{"formula": "a free-standing (001) film of 7 cation layers cut from tetragonal (P42/nmc) HfO2", "case": "indexed on a 3.6 × 3.6 × 5.2 Å cell, bare", "xc": "r²SCAN+rVV10", "remark": "not checked against measurements", "tensile surface stress along the 5.04 Å in-plane lattice vector (compression negative) [N/m]": 2.14, "tension-positive surface stress at right angles to the cell's 5.04 Å side [N/m]": 2.14, "magnitude of the shear component of the surface stress along the 5.04 Å axis [N/m]": 0.03}
{"formula": "diamond cubic silicon", "case": "H–H complex (Hᵢ–Hᵢ), charge 0, nearly D2d symmetry, local vibrational mode: the highest of 4, mainly a stretch of H-H", "xc": "r2SCAN", "kinetic energy distribution (KED) fraction for one of the two H atoms in the defect": 0.50, "fraction of the mode's kinetic energy on the other of the two defect H atoms": 0.50, "vibration angle from a ⟨100⟩ direction for the other defect H atom [deg]": 5}
{"formula": "Al substituting for Si at the (110) twin boundary in MnP-type NiSi", "case": "1.47 solute atoms per nm²", "xc": "LAK + Landauer transport", "remark": "the same calculation in r2SCAN missed its lab check on pure metals' clean boundaries; may not be converged", "change in specific resistance relative to the clean grain boundary [fΩ m²]": 0.020, "ASR (area-specific resistance) [fΩ m²]": 1.20, "average probability of electron reflection [%]": 41.9, "Landauer conductance per unit area [×10¹⁵ S/m²]": 0.3481}
{"formula": "polar orthorhombic (Pca21) HfO2 with Sc on 12.5% of the cation sites and compensating vacancies on 3.12% of the O sites", "case": "stress-free, one quasi-random Hf28Sc4O62 cell, single domain, axis 1 the long one and 3 along the polarization as counted from fluorite", "xc": "r²SCAN+rVV10", "remark": "not checked against measurements", "piezoelectric strain coefficient d33 [pm/V]": -1.5, "piezoelectric strain coefficient d31 [pm/V]": -1.1, "piezoelectric strain coefficient d32 [pm/V]": -1.6, "piezoelectric strain coefficient d15 [pm/V]": -0.9, "piezoelectric strain coefficient d24 [pm/V]": 7.4, "effective d33,f of a film clamped by its substrate, along c [pm/V]": -2.42}